Simulation summary

When an O atom (bonded to 1 Ga and 3 Zn at 1.88 to 2.18 Å) in amorphous In-Ga-Zn oxide (In:Ga:Zn = 5:1:6) (defect-free, quenched sample 1) is calculated with r2SCAN (remark: such values missed their lab check; a learned potential made the glass), the ¹⁷O quadrupolar coupling constant C_Q is -3.24 MHz and the η_Q is 0.35.
We ran optB88-vdW//r²SCAN+rVV10 on tetrakis(dimethylamido)hafnium adsorbed on a full inhibitor layer of hexanethiol (bound by HexSH → C6H13S* + ½ H2; 5.7 per nm²) on bare Ru(0001) (1.57 nm² cell) (remark: not checked against measurements) and found that its energy of molecular adsorption, with negative values meaning bound is -0.67 eV.
When the gas-phase reaction VMe4 → VMe3 + Me is calculated with r²SCAN-D4//PBE0-D3(BJ), the ΔH_diss(298 K) of the bond is 226.9 kJ mol⁻¹.
We ran RPBE//r²SCAN+rVV10 on the reaction BH2* + H* → BH* + H2(g) (elimination from an adsorbed fragment; the group's H leaves with the other site's H) at neighbouring atoms of two dimers in one row (Ge-BH2 and Ge-H) on H-terminated Si(001)-(2×1) except at the reaction site (2.36 nm² simulation cell) (remark: not checked against measurements; a lower path may exist; other bonds change too; the path's product lies well above the lowest; the surface rearranged as it relaxed) and found that its reverse reaction barrier relative to the adsorbed product state is 0.94 eV.